Computed values

- the aqueous oxidation of the Si-Ge bond of Si(SiH3)2(OH)-GeH3 (a cluster model of SiGe) by HO2⁻, 3 further explicit waters, etchant at 1 mol/L, multistep oxidation: ωB97M-V/SMD//B3LYP-D4 (remark: this method missed its lab check; ωB97M-V's barriers for Ge and SiGe are far above those from measured etch rates) contribution of the gas-phase electronic energy to Δ‡G at T = 25 °C 11.2 kJ mol⁻¹, continuum solvation contribution to ΔG‡ at 25 °C 12.1 kJ mol⁻¹, vibrational zero-point term in the activation Gibbs energy at T = 25 °C -2.8 kJ mol⁻¹, thermal enthalpy term in the activation free energy at 25 °C -0.8 kJ mol⁻¹, ΔG‡ − ΔH‡ at 25 °C (entropic term, −TΔS‡) 2.9 kJ mol⁻¹
- Ge-H bond cleavage in Ge(GeH3)2(SiH3)-H (SiGe cluster model) by aqueous HF, adduct-free direct pathway, 1 M etchant, 3 added explicit waters: ωB97M-V/SMD//B3LYP-D4 (remark: this method missed its lab check; ωB97M-V's barriers for Ge and SiGe are far above those from measured etch rates) contribution of the gas-phase electronic energy to Δ‡G at T = 25 °C 186.6 kJ mol⁻¹, continuum solvation contribution to ΔG‡ at 25 °C -79.2 kJ mol⁻¹, vibrational zero-point term in the activation Gibbs energy at T = 25 °C -7.2 kJ mol⁻¹, thermal enthalpy term in the activation free energy at 25 °C 3.9 kJ mol⁻¹, ΔG‡ − ΔH‡ at 25 °C (entropic term, −TΔS‡) 43.4 kJ mol⁻¹
- HF-induced Ge–H bond rupture in Ge(OH)3-H in aqueous media, associative attack at 1 molar etchant, with 3 more water molecules included explicitly: ωB97M-V/SMD//B3LYP-D4 (remark: this method missed its lab check; ωB97M-V's barriers for Ge and SiGe are far above those from measured etch rates) contribution of the gas-phase electronic energy to Δ‡G at T = 25 °C 41.7 kJ mol⁻¹, continuum solvation contribution to ΔG‡ at 25 °C 25.3 kJ mol⁻¹, vibrational zero-point term in the activation Gibbs energy at T = 25 °C 4.7 kJ mol⁻¹, thermal enthalpy term in the activation free energy at 25 °C -0.5 kJ mol⁻¹, ΔG‡ − ΔH‡ at 25 °C (entropic term, −TΔS‡) 50.2 kJ mol⁻¹
- oxidative attack of HO2⁻ on the Si–Si bond of the Si(SiH3)2(OH)–SiH3 cluster model of Si in water, microsolvated by 4 additional H2O, c(etchant) = 1 mol/L, oxidation in multiple steps: ωB97M-V/SMD//B3LYP-D4 (remark: this method missed its lab check) contribution of the gas-phase electronic energy to Δ‡G at T = 25 °C 25.0 kJ mol⁻¹, continuum solvation contribution to ΔG‡ at 25 °C 3.6 kJ mol⁻¹, vibrational zero-point term in the activation Gibbs energy at T = 25 °C -1.0 kJ mol⁻¹, thermal enthalpy term in the activation free energy at 25 °C -2.7 kJ mol⁻¹, ΔG‡ − ΔH‡ at 25 °C (entropic term, −TΔS‡) 9.9 kJ mol⁻¹
- aqueous-phase hydrolysis of the Si-Ge linkage by water in the Si(OH)3-GeH3 cluster representing SiGe, associative reaction in pure water with 3 more waters included explicitly: ωB97M-V/SMD//B3LYP-D4 (remark: this method missed its lab check; ωB97M-V's barriers for Ge and SiGe are far above those from measured etch rates) contribution of the gas-phase electronic energy to Δ‡G at T = 25 °C 28.9 kJ mol⁻¹, continuum solvation contribution to ΔG‡ at 25 °C -4.8 kJ mol⁻¹, vibrational zero-point term in the activation Gibbs energy at T = 25 °C 8.6 kJ mol⁻¹, thermal enthalpy term in the activation free energy at 25 °C -4.2 kJ mol⁻¹, ΔG‡ − ΔH‡ at 25 °C (entropic term, −TΔS‡) 51.1 kJ mol⁻¹
- the aqueous oxidation of the Si-Si bond of Si(OH)F-Si on an edge of a ten-atom cage cut from silicon and capped with H, as on a (100) face (a cluster model of silicon) by H2O2, 3 further explicit waters, etchant at 1 mol/L, multistep oxidation: ωB97M-V/SMD//B3LYP-D4 (remark: this method missed its lab check) contribution of the gas-phase electronic energy to Δ‡G at T = 25 °C -24.0 kJ mol⁻¹, continuum solvation contribution to ΔG‡ at 25 °C 28.5 kJ mol⁻¹, vibrational zero-point term in the activation Gibbs energy at T = 25 °C 4.6 kJ mol⁻¹, thermal enthalpy term in the activation free energy at 25 °C -3.8 kJ mol⁻¹, ΔG‡ − ΔH‡ at 25 °C (entropic term, −TΔS‡) 63.9 kJ mol⁻¹
- aqueous cleavage of the Hf-O bond of Hf(OH)3-OAl(OH)2(H2O) (a cluster model of doped or mixed HfO2) by HF, microsolvated by 3 extra waters, 1 mol/L etchant, metal binds the entering ligand first: ωB97M-V/SMD//B3LYP-D4 (remark: this method missed its lab check; the metal has fewer neighbors than in many solids, so may react far more easily than its film; the metal may hold too few waters; ωB97M-V's barriers on metals are below measured ones; forms with a further bridge, which can be much lower, were left out) contribution of the gas-phase electronic energy to Δ‡G at T = 25 °C 63.6 kJ mol⁻¹, continuum solvation contribution to ΔG‡ at 25 °C -23.3 kJ mol⁻¹, vibrational zero-point term in the activation Gibbs energy at T = 25 °C 5.7 kJ mol⁻¹, thermal enthalpy term in the activation free energy at 25 °C -4.7 kJ mol⁻¹, ΔG‡ − ΔH‡ at 25 °C (entropic term, −TΔS‡) 10.4 kJ mol⁻¹
- aqueous cleavage of the Si-O bond of Si(OPO(OH)2)(OSiH3)2-OSiH3 (a cluster model of SiO2) by OH⁻, associative attack at 1 molar etchant, with 3 more water molecules included explicitly: ωB97M-V/SMD//B3LYP-D4 (remark: this method missed its lab check) contribution of the gas-phase electronic energy to Δ‡G at T = 25 °C 16.8 kJ mol⁻¹, continuum solvation contribution to ΔG‡ at 25 °C 23.6 kJ mol⁻¹, vibrational zero-point term in the activation Gibbs energy at T = 25 °C -6.8 kJ mol⁻¹, thermal enthalpy term in the activation free energy at 25 °C -6.1 kJ mol⁻¹, ΔG‡ − ΔH‡ at 25 °C (entropic term, −TΔS‡) 16.8 kJ mol⁻¹
- the aqueous cleavage of the Al-N bond of Al(OH)2(H2O)-NHAl(OH)2(H2O) (a cluster model of AlN) by H2SO4, 3 further explicit waters, etchant at 1 mol/L, its parts already together, a path on which the metal first binds the new group: ωB97M-V/SMD//B3LYP-D4 (remark: this method missed its lab check; the metal has fewer neighbors than in many solids, so may react far more easily than its film; the metal may hold too few waters; ωB97M-V's barriers on metals are below measured ones; forms with a further bridge, which can be much lower, were left out) contribution of the gas-phase electronic energy to Δ‡G at T = 25 °C 66.8 kJ mol⁻¹, continuum solvation contribution to ΔG‡ at 25 °C 44.0 kJ mol⁻¹, vibrational zero-point term in the activation Gibbs energy at T = 25 °C -14.9 kJ mol⁻¹, thermal enthalpy term in the activation free energy at 25 °C 3.4 kJ mol⁻¹, ΔG‡ − ΔH‡ at 25 °C (entropic term, −TΔS‡) -8.8 kJ mol⁻¹
- aqueous cleavage of the Si-O bond of SiF3-OSi(CH3)3 (a cluster model of a silylated oxide or low-k film) by acid hydrolysis with H3O⁺, associative attack at 1 molar etchant, with 3 more water molecules included explicitly: ωB97M-V/SMD//B3LYP-D4 (remark: this method missed its lab check) contribution of the gas-phase electronic energy to Δ‡G at T = 25 °C 71.8 kJ mol⁻¹, continuum solvation contribution to ΔG‡ at 25 °C -75.7 kJ mol⁻¹, vibrational zero-point term in the activation Gibbs energy at T = 25 °C 14.5 kJ mol⁻¹, thermal enthalpy term in the activation free energy at 25 °C -7.9 kJ mol⁻¹, ΔG‡ − ΔH‡ at 25 °C (entropic term, −TΔS‡) 73.0 kJ mol⁻¹
- the aqueous cleavage of the Ge-O bond of GeH(GeH3)2-OH (a cluster model of germanium) by HCl, 3 further explicit waters, etchant at 1 mol/L, its parts already together, associative path: ωB97M-V/SMD//B3LYP-D4 (remark: this method missed its lab check) contribution of the gas-phase electronic energy to Δ‡G at T = 25 °C -43.3 kJ mol⁻¹, continuum solvation contribution to ΔG‡ at 25 °C 13.7 kJ mol⁻¹, vibrational zero-point term in the activation Gibbs energy at T = 25 °C -1.7 kJ mol⁻¹, thermal enthalpy term in the activation free energy at 25 °C 2.1 kJ mol⁻¹, ΔG‡ − ΔH‡ at 25 °C (entropic term, −TΔS‡) 48.8 kJ mol⁻¹
- the aqueous oxidation of the Ge-Si bond of GeH(SiH3)F-SiH3 (a cluster model of SiGe) by HO2⁻, 3 further explicit waters, etchant at 1 mol/L, multistep oxidation: ωB97M-V/SMD//B3LYP-D4 (remark: this method missed its lab check; ωB97M-V's barriers for Ge and SiGe are far above those from measured etch rates) contribution of the gas-phase electronic energy to Δ‡G at T = 25 °C 20.6 kJ mol⁻¹, continuum solvation contribution to ΔG‡ at 25 °C 23.3 kJ mol⁻¹, vibrational zero-point term in the activation Gibbs energy at T = 25 °C -3.7 kJ mol⁻¹, thermal enthalpy term in the activation free energy at 25 °C -2.3 kJ mol⁻¹, ΔG‡ − ΔH‡ at 25 °C (entropic term, −TΔS‡) 3.3 kJ mol⁻¹
- H3PO4-mediated B–N bond hydrolysis in B(OH)2–NHSiH3 (SiBN cluster model) in water, associative attack at 1 molar etchant, with 3 more water molecules included explicitly: ωB97M-V/SMD//B3LYP-D4 (remark: this method missed its lab check) contribution of the gas-phase electronic energy to Δ‡G at T = 25 °C 16.3 kJ mol⁻¹, continuum solvation contribution to ΔG‡ at 25 °C -23.1 kJ mol⁻¹, vibrational zero-point term in the activation Gibbs energy at T = 25 °C 13.2 kJ mol⁻¹, thermal enthalpy term in the activation free energy at 25 °C -1.1 kJ mol⁻¹, ΔG‡ − ΔH‡ at 25 °C (entropic term, −TΔS‡) 55.4 kJ mol⁻¹
- the aqueous cleavage of the Ga-As bond of GaCl2(H2O)-AsH2 (a cluster model of GaAs) by HBr, 3 further explicit waters, etchant at 1 mol/L, its parts already together, a path on which the metal first binds the new group: ωB97M-V/SMD//B3LYP-D4 (remark: this method missed its lab check; the metal has fewer neighbors than in many solids, so may react far more easily than its film; the metal may hold too few waters; ωB97M-V's barriers on metals are below measured ones) contribution of the gas-phase electronic energy to Δ‡G at T = 25 °C -66.6 kJ mol⁻¹, continuum solvation contribution to ΔG‡ at 25 °C 68.6 kJ mol⁻¹, vibrational zero-point term in the activation Gibbs energy at T = 25 °C -7.3 kJ mol⁻¹, thermal enthalpy term in the activation free energy at 25 °C 2.1 kJ mol⁻¹, ΔG‡ − ΔH‡ at 25 °C (entropic term, −TΔS‡) 50.4 kJ mol⁻¹
- scission of the boron–fluorine bond of the anion [BF3-F]⁻ by aqueous OH⁻, adduct-free direct pathway, 1 M etchant, 3 added explicit waters: ωB97M-V/SMD//B3LYP-D4 (remark: this method missed its lab check; continuum solvation is poor at so high a charge) contribution of the gas-phase electronic energy to Δ‡G at T = 25 °C 468.1 kJ mol⁻¹, continuum solvation contribution to ΔG‡ at 25 °C -333.5 kJ mol⁻¹, vibrational zero-point term in the activation Gibbs energy at T = 25 °C 3.9 kJ mol⁻¹, thermal enthalpy term in the activation free energy at 25 °C 0.3 kJ mol⁻¹, ΔG‡ − ΔH‡ at 25 °C (entropic term, −TΔS‡) 50.5 kJ mol⁻¹
- the aqueous cleavage of the Si-N bond of Si(OH)3-NH2 (a cluster model of silicon nitride) by acetic acid, 3 further explicit waters, etchant at 1 mol/L, associative path: ωB97M-V/SMD//B3LYP-D4 (remark: this method missed its lab check; ωB97M-V's Si-N barriers are far below those from measured etch rates) contribution of the gas-phase electronic energy to Δ‡G at T = 25 °C 24.7 kJ mol⁻¹, continuum solvation contribution to ΔG‡ at 25 °C 16.5 kJ mol⁻¹, vibrational zero-point term in the activation Gibbs energy at T = 25 °C -12.5 kJ mol⁻¹, thermal enthalpy term in the activation free energy at 25 °C 3.0 kJ mol⁻¹, ΔG‡ − ΔH‡ at 25 °C (entropic term, −TΔS‡) -6.7 kJ mol⁻¹